Computed values

Compound; Space group; System; Method; Remark; Result
diffusion of the interstitial H along the coincidence interface of NiAl(110) with N-terminated wurtzite AlN(000-1); -; matched at 8:11 surface cells, rotated by 12.4°, AlN strained by 3.7% and -2.7%; r²SCAN; "this method missed its lab check; an idealized interface"; "diffusion barrier along [001] 0.95 eV; diffusion barrier along [11̄0] 0.65 eV; migration barrier along the easiest direction, referenced to bulk 0.10 eV; migration barrier in the easiest direction minus the bulk's, plus the segregation energy -0.78 eV"
Ni₂Si; Pnma; vacancy-assisted Mg migration, on Ni's site, paired with a vacancy of Ni, axes b < a < c; r²SCAN; "not checked against measurements; activation energies built on it missed their lab check"; "diffusion barrier along [100] 1.59 eV; upper estimate of the hopping barrier for two-dimensional migration within the (001) plane 1.64 eV; upper bound on the barrier to 3D long-range migration, Em 1.95 eV; highest saddle-point energy for solute jumps, relative to the most stable solute–vacancy pair 1.40 eV"
Nb₂N; P3̄1m; vacancy-assisted Ti migration, on Nb's site, paired with a vacancy of Nb; optB86b-vdW on r²SCAN geometries; "not checked against measurements; activation energies built on it missed their lab check"; "migration energy in the (001) plane 3.06 eV; upper bound on the barrier to 3D long-range migration, Em 3.49 eV; highest saddle-point energy for solute jumps, relative to the most stable solute–vacancy pair 2.69 eV"
diffusion of the interstitial O along the (112)[1-10] symmetric tilt grain boundary in θ-CuAl2; -; -; RPBE; "not checked against measurements; a path might leave an antisite behind"; "diffusion barrier along [11̄0] 1.65 eV; diffusion barrier along [111̄] 1.65 eV; migration barrier along the easiest direction, referenced to bulk 0.58 eV; migration barrier in the easiest direction minus the bulk's, plus the segregation energy 0.35 eV"